Simulation summary

Q: What does rSCAN give for Y2ScInN4 [Cmme] (remark: doubtful: it includes the strain energy of another functional's geometry)?
A: The energy difference ΔE with respect to the I-4m2 ordered configuration is -2.579 meV per atom.